Computed values

At the r2SCAN+rVV10 level, In2Sn2Bi (space group I4/mmm, tetragonal) (remark: metallic, and in good metals electrons carry most of the heat) shows a bulk modulus divided by modulus of rigidity of 6.20, a compressional wave velocity of 2.67 km/s, a S-wave velocity VS of 0.97 km/s, an average acoustic velocity of 1.10 km/s, a Debye temperature of 109 K and a minimum phonon thermal conductivity of 0.28 W m⁻¹ K⁻¹.
According to r²SCAN, PtAuSb (space group C2/m, monoclinic) has an EFG tensor eigenvalue Vzz for Sb of -4.69 ×10²¹ V/m², a Sb-site field-gradient asymmetry parameter of 0.38, a magnitude of the Sb quadrupole coupling constant of 61.6 MHz and a highest ν_NQR(Sb) of 18.0 MHz.